Compound	Symmetry	Case	Method	Remark	Result
monolayer MoSe2	-	etch step F2(g) → 2 F (together on 1 Se) (F2 breaking its F-F bond), 1.51 nm² surface cell	RPBE//r²SCAN+rVV10	not checked against measurements	reaction energy (from the separated reactants to the product) -1.53 eV
HfZrO4	Pc	Ta on Hf's site next to interstitial H, polar orthorhombic phase, Hf and Zr in alternate (001) planes, charge -2, atom: Hf with 7 O at 2.07 to 2.33 Å and 1 H at 2.11 Å, 2.1 Å from the defect	PBEsol ΔSCF on r²SCAN geometries	such values missed their lab check, which had only other elements; the frozen core may make Hf's shifts 10 to 20% too large	core-level Hf 4f binding-energy shift (relative to the perfect crystal) -0.68 eV
IrSi	Pnma	Ge diffusion via vacancies, Si sublattice, paired with V_Si, lattice parameters b < a < c	r2SCAN	-	Bader charge of Ge (in the lowest state) 0.54 e; magnetic moment of Ge (in the lowest state) 0 μB; relaxation volume (in the lowest state) -2.2 Å³; shortest Ge-Ir distance (in the lowest state) 2.48 Å; shortest Ge-Si distance (in the lowest state) 2.67 Å
hydroxylated α-Al2O3(0001) substrate with 5.1 × 10¹⁴ terminal and 5.1 × 10¹⁴ bridging OH groups per cm²	-	adsorbed product of the step O-H* + SiH(NMe2)3 → O-SiH(NMe2)2* + HNMe2, 0.73 nm⁻² coverage	r²SCAN on r²SCAN+rVV10 geometries	the product may have lower forms	shift of the vacuum level by the adsorbate (relative to the adsorbate-free surface) -0.50 eV
interstitial tungsten within the layer of free-standing single-layer 2H-MoS2	-	-	r²SCAN+rVV10	the same atoms are lower as another defect; not checked against measurements	binding energy of the free neutral atom to the sheet (positive if bound) 3.49 eV
hydrogen interstitial defect in a-In-Ti-O, In/Ti = 5/1	-	mean value over the sites	r²SCAN + transition-state theory	a learned potential made the glass; not checked against measurements; leaves out hops that are too fast for the theory, which lowers the mean	log10 of the lowest-barrier hop's rate per second (charge +1, the proton moves to another O, at 100 °C) 4.4; log10 of the lowest-barrier hop's rate per second (charge +1, the proton moves to another O, at 250 °C) 7.0; log10 of the lowest-barrier hop's rate per second (charge +1, the proton moves to another O, at 400 °C) 8.4
hexagonal La2O3	-	Hf_La-O_i associate, charge-state-specific ground-state geometry	HSE06	not checked against measurements	relaxation volume (charge +1, Fermi level at the valence band top) 3.4 Å³; relaxation volume (charge +1, Fermi level at the conduction band bottom) 4.3 Å³; slope of the formation energy with tensile biaxial strain in the (001) plane (charge +1, Fermi level at the valence band top) 54 meV/%; slope of the formation energy with tensile strain under uniaxial stress along [100] (charge +1, Fermi level at the valence band top, minimum over orientations) -35 meV/%; slope of the formation energy with tensile strain under uniaxial stress along [100] (charge +1, Fermi level at the valence band top, maximum over orientations) 74 meV/%
borosilicate glass with four B for every 15 Si, containing one interstitial Ni atom	-	energetically preferred site of each cell, arithmetic mean over cells	HSE06 on r²SCAN geometries	not checked against measurements; the glass is a bond-switching model	transition level above valence band (+2/+1) 2.12 eV; transition level above valence band (+1/-1) 5.13 eV